Simulation summary

Within DFT (r2SCAN), Hf2NbGe6 [No. 21] is found to have a nearest neighbours (Ge–Ge) of 2.70 Å, a nearest neighbours (Nb–Ge) of 2.72 Å and a nearest neighbours (Hf–Ge) of 2.74 Å.